Computed values

When the (1 0 0) surface of tetragonal Se4SnTl2Zn (I-42m, tetragonal) (4.0 Å thin film) is calculated with r2SCAN meta-GGA, the surface energy per unit area is 0.2 J/m2.
When the (0 0 1) surface of orthorhombic Au2HfPd (Pmmn, orthorhombic) (15.0 Å thin film) is calculated with r2SCAN meta-GGA, the surface energy per unit area is 1.4 J/m2.
When the (101) surface of Ta4Pt5Zn (P4/mmm) (5.6 Å film) is calculated with GGA-PBEsol, the surface energy per unit area is 2.7 J/m2.
When the (1 1 0) surface of cubic KNa2P (Fm-3m, cubic) (10.1 Å thin film) is calculated with HSE06 hybrid DFT, the surface energy per unit area is 0.3 J/m2.
We ran HSE06 hybrid DFT on the (0 0 1) surface of tetragonal GeTi2 (I4/mmm, tetragonal) (7.1 Å thin film) (remark: doubtful: it includes the strain energy of another functional's geometry) and found that its surface energy per unit area is 1.7 J/m2.
When the (010) surface of SrCuBiS3 (P21/m) (7.9 Å film) is calculated with GGA-PBEsol, the surface energy per unit area is 0.6 J/m2.
When the (10-10) surface of MoCo5 (P-62m) (7.5 Å film) is calculated with MACE-MPA-0 (machine-learned potential), the surface energy per unit area is 2.9 J/m2.
We ran DFT-LDA on the (110) surface of Ag4CuIn (P4/mmm) (6.3 Å film) (remark: doubtful: it includes the strain energy of another functional's geometry) and found that its surface energy per unit area is 1.2 J/m2.